Computed values

At the DFT-r2SCAN level, InGaLu2O6 (space group C2/m) shows an energy of mixing from GaLuO3 and InLuO3 in the Cmcm structure of 13.53 meV/atom.